When trimethyl(pyrrolidino)silane adsorbed on TiN(111), with a full layer of O in the places of the next N (adsorbed without dissociation, 1.08/nm²) is calculated with rev-vdW-DF2 (remark: an idealized termination; a bond of the surface opens), the shortest adsorbate–surface N–Ti distance is 2.10 Å.